Computed values

SrGa2Se4 (Cccm) by HSE06@PBE -> calculated largest energy gap near the Fermi level 2.733 eV, calculated HOMO-LUMO gap 2.733 eV